DFT results

Q: What does r2SCAN give for Be on C's site in 3C-SiC (space group F-43m) (charge +4, Be relaxed off the site, like an interstitial beside a vacancy)?
A: The distance of the beryllium atom from its nominal lattice position is 1.87 Å.